Computed values

compound, case, theory, remark, "Fermi level above EV at which the stable charge state changes between -1 and -3, for a hydrostatic volume change of -1.5% [eV]", "Fermi level above EV at which the stable charge state changes between -1 and -3, for a hydrostatic volume change of +1.5% [eV]", thermodynamic transition level ε(-1/-3) relative to the valence band maximum under +2% biaxial strain in the (001) plane [eV], "defect level E(-1/-3) − Ev, uniaxially stressed along [100] to -1% strain [eV]", "defect level E(-1/-3) − Ev, uniaxially stressed along [100] to +1% strain [eV]"
m-zirconium oxide, "H-Sr pair (H_i–Sr_Zr), in its lowest form at each charge", HSE06, the pair may not be bound; not checked against measurements, 4.395, 4.410, 4.383, 4.402, 4.386